Computed values

a parallel bilayer of WS2 in AbA BcB stacking, under a vertical pressure of 1 GPa, sites lettered from the bottom, anions in capitals
functional: HSE06 on r2SCAN+rVV10 geometries
remark: not checked against measurements
vacuum-aligned VBM at Γ (upper-side vacuum): -5.694 eV
wavefunction weight on layer 1 from the bottom at the valence band edge Ev: 46 %
wavefunction weight on layer 2 from the bottom at the valence band edge Ev: 54 %
CBM energy at the K point referenced to the top-surface vacuum level: -3.880 eV
wavefunction weight on layer 1 from the bottom at the conduction band edge Ec: 100 %
wavefunction weight on layer 2 from the bottom at the conduction band edge Ec: 0.00 %

a 5-layer stack of BN in Ab Ca Bc Cb Bc stacking, sites lettered from the bottom, anions in capitals
functional: HSE06 on r2SCAN+rVV10 geometries
remark: not checked against measurements
VBM energy at 0.93 of the way from Γ to K, with the vacuum level above the slab set to zero: -6.623 eV
wavefunction weight on layer 1 from the bottom at the valence band edge Ev: 0.00 %
wavefunction weight on layer 2 from the bottom at the valence band edge Ev: 1 %
wavefunction weight on layer 3 from the bottom at the valence band edge Ev: 21 %
wavefunction weight on layer 4 from the bottom at the valence band edge Ev: 44 %
wavefunction weight on layer 5 from the bottom at the valence band edge Ev: 33 %

AbA-BcB-CaC-AbA-BcB-CaC stacked 6-layer MoSe2, bottom-up stacking notation, uppercase anions
functional: rev-vdW-DF2 with spin-orbit coupling
remark: not checked against measurements
vacuum-aligned VBM at Γ (upper-side vacuum): -5.288 eV
wavefunction weight on layer 1 from the bottom at the valence band edge Ev: 0.00 %
wavefunction weight on layer 2 from the bottom at the valence band edge Ev: 0.00 %
wavefunction weight on layer 3 from the bottom at the valence band edge Ev: 5 %
wavefunction weight on layer 4 from the bottom at the valence band edge Ev: 25 %
wavefunction weight on layer 5 from the bottom at the valence band edge Ev: 50 %

a 4-layer stack of InSe in AbbA BccB AbbA BccB stacking, sites lettered from the bottom, anions in capitals
functional: optB86b-vdW
remark: not checked against measurements
absolute VBM position (referenced to the vacuum above): -5.606 eV
CBM energy referenced to the top-surface vacuum level: -4.935 eV

AbA BcB AbA BaB AcA polytype of 5-layer MoS2, bottom-up stacking notation, uppercase anions
functional: HSE06 on r2SCAN+rVV10 geometries
remark: not checked against measurements
vacuum-aligned VBM at Γ (upper-side vacuum): -5.791 eV
wavefunction weight on layer 1 from the bottom at the valence band edge Ev: 8 %
wavefunction weight on layer 2 from the bottom at the valence band edge Ev: 34 %
wavefunction weight on layer 3 from the bottom at the valence band edge Ev: 34 %
wavefunction weight on layer 4 from the bottom at the valence band edge Ev: 19 %
wavefunction weight on layer 5 from the bottom at the valence band edge Ev: 4 %

a 3-layer stack of WSe2 in AbA BcB AbA stacking, sites lettered from the bottom, anions in capitals
functional: r2SCAN+rVV10
remark: not checked against measurements
vacuum-aligned VBM at Γ (upper-side vacuum): -5.096 eV
wavefunction weight on layer 1 from the bottom at the valence band edge Ev: 20 %
wavefunction weight on layer 2 from the bottom at the valence band edge Ev: 60 %
wavefunction weight on layer 3 from the bottom at the valence band edge Ev: 20 %
CBM at 0.53 of Γ→K vs. vacuum (top surface): -3.722 eV
wavefunction weight on layer 1 from the bottom at the conduction band edge Ec: 29 %

monolayer α-In2Se3, relaxed from an initially polar configuration at a biaxial strain of +4%, lower cations in fourfold and upper cations in sixfold coordination
functional: LDA
remark: not checked against measurements
absolute VBM position (referenced to the vacuum above): -6.684 eV
CBM energy referenced to the top-surface vacuum level: -6.096 eV

a stack of MoS2, WS2 and WS2 (bottom to top) in AbA BcB CbC stacking, sites lettered from the bottom, anions in capitals, strained to a common lattice
functional: r2SCAN+rVV10
remark: not checked against measurements
vacuum-aligned VBM at Γ (upper-side vacuum): -5.434 eV
wavefunction weight on layer 1 from the bottom at the valence band edge Ev: 13 %
wavefunction weight on layer 2 from the bottom at the valence band edge Ev: 61 %
wavefunction weight on layer 3 from the bottom at the valence band edge Ev: 26 %
CBM energy at the K point referenced to the top-surface vacuum level: -4.413 eV
wavefunction weight on layer 1 from the bottom at the conduction band edge Ec: 100 %

stack of MoSe2, MoSe2 and WSe2 (bottom to top) in AbA BcB AbA stacking, stacking listed bottom to top, anions in uppercase, layers strained to a common in-plane lattice constant
functional: HSE06 on r2SCAN+rVV10 geometries
remark: not checked against measurements
vacuum-aligned VBM at Γ (upper-side vacuum): -5.385 eV
wavefunction weight on layer 1 from the bottom at the valence band edge Ev: 13 %
wavefunction weight on layer 2 from the bottom at the valence band edge Ev: 55 %
wavefunction weight on layer 3 from the bottom at the valence band edge Ev: 32 %
CBM energy at the K point referenced to the top-surface vacuum level: -3.779 eV
wavefunction weight on layer 1 from the bottom at the conduction band edge Ec: 100 %